Calculated properties

DFT-PBEsol gives a (110)-oriented surface of AgP₃O₈ (C2/m, No. 12) (film thickness 8.2 Å) a conduction band minimum below the vacuum level of 3.23 eV.
vdW-DF2 predicts that a (001)-oriented surface of AuSn₂ (C2/c, No. 15) (film thickness 6.4 Å) (remark: doubtful: it includes the strain energy of another functional's geometry) has a surface energy per unit area of 0.27 J/m2.
DFT-HSE06 gives neutral antisite vanadium on the tellurium sublattice in a sheet of Hf₂VS₄Te₂ (calculated in a cell of 27 atoms) a density of states within about 0.4 eV of the Fermi energy of 0.112 states/eV per atom, a spin polarization ratio near the Fermi energy of 58.95 %, a net spin magnetisation per cell of 10.5 Bohr magnetons and a maximum site-projected spin moment of 2.917 Bohr magnetons.
PET-OMat-S (machine-learned potential) predicts that a (100)-oriented surface of Ca₄GeS₅ (I4, No. 79) (film thickness 13.3 Å) has a surface energy per unit area of 0.50 J/m2.